{"compound": "PtCu5", "space_group": "C2/m", "method": "LDA", "mean density of states in a window of roughly ±0.4 eV centred on E_F [states/eV per atom]": 0.346}
{"compound": "monoclinic Nb2O8TaV", "space_group": "P2/m", "system": "point defect Fe_{Nb}, 1 in 4", "method": "PBEsol", "mean density of states in a window of roughly ±0.4 eV centred on E_F [states/eV per atom]": 0.472, "spin polarisation in the vicinity of the Fermi level [%]": 7.59, "total spin moment per cell [μB]": 8.315, "maximum local spin moment [μB]": 3.390}
{"compound": "cubic manganese pyroantimonate", "space_group": "Fd-3m", "method": "r2SCAN", "remark": "not the ground state", "mean density of states in a window of roughly ±0.4 eV centred on E_F [states/eV per atom]": 0.133, "spin polarisation in the vicinity of the Fermi level [%]": 96.49, "maximum local spin moment [μB]": 4.598}
{"compound": "ScTi2Ga4", "space_group": "I4/mmm", "system": "neutral Ga vacancy, 28-atom cell", "method": "r2SCAN", "mean density of states in a window of roughly ±0.4 eV centred on E_F [states/eV per atom]": 0.771}
{"compound": "cubic MgPt2Y", "space_group": "Fm-3m", "system": "point defect Y_{Pt}⁰, 32-atom cell", "method": "PBEsol", "mean density of states in a window of roughly ±0.4 eV centred on E_F [states/eV per atom]": 0.475}
{"compound": "triclinic C3Cu2S3", "space_group": "P-1", "system": "point defect Ru_{Cu} (site 2 of 3), 12.5% Ru", "method": "r2SCAN", "mean density of states in a window of roughly ±0.4 eV centred on E_F [states/eV per atom]": 0.293}
{"compound": "monoclinic SnTe2Y3", "space_group": "C2/c", "method": "HSE12s", "mean density of states in a window of roughly ±0.4 eV centred on E_F [states/eV per atom]": 0.277}
{"compound": "Ti2Pt9In", "space_group": "P4/mmm", "system": "neutral Pt vacancy (site 3 of 4), 24-atom cell", "method": "r2SCAN+SOC", "mean density of states in a window of roughly ±0.4 eV centred on E_F [states/eV per atom]": 0.436}
{"compound": "trigonal Cu7Pt5", "space_group": "P3m1", "system": "point defect Ga_{Pt} (site 2 of 5), 20% Ga", "method": "HSE06", "mean density of states in a window of roughly ±0.4 eV centred on E_F [states/eV per atom]": 0.318}
{"compound": "Fe6CoGe", "space_group": "P4/mmm", "system": "Al substituting for Co, 1 in 4", "method": "PBEsol", "mean density of states in a window of roughly ±0.4 eV centred on E_F [states/eV per atom]": 0.888, "spin polarisation in the vicinity of the Fermi level [%]": -17.45, "total spin moment per cell [μB]": 55.01, "maximum local spin moment [μB]": 2.437}
{"compound": "tetragonal BGe2Ru2Sr", "space_group": "P4/mmm", "method": "vdW-DF-cx", "mean density of states in a window of roughly ±0.4 eV centred on E_F [states/eV per atom]": 0.414}
{"compound": "YPd4Al3", "space_group": "R-3m", "system": "neutral Al vacancy (7-fold site), 32-atom cell", "method": "PBEsol", "mean density of states in a window of roughly ±0.4 eV centred on E_F [states/eV per atom]": 0.447}